We ran r2SCAN ΔSCF on r2SCAN+rVV10 geometries on a surface Hf atom (bonded to 5 O, and to Cl of the adsorbate; 0.7 Å below the adsorbate-free surface's top heavy atom) beside reacted TaCl5 (split into Cl4Ta (on Hf and O) and Cl (on Hf)) on clean m-HfO2(001) (coverage 0.95 per nm²) (remark: its lab check passed, but had no case like this; the surface is metastable, as it has a lower form; other products may be lower; less sure for a transition metal in a compound) and found that its ΔEB(Hf 4f7/2) relative to the substrate line is 0.20 eV, its initial-state contribution to the substrate-referenced hafnium 4f7/2 binding-energy shift is 0.14 eV and its Hf 4f7/2 XPS shift due to final-state effects, measured from the substrate's own peak is 0.06 eV.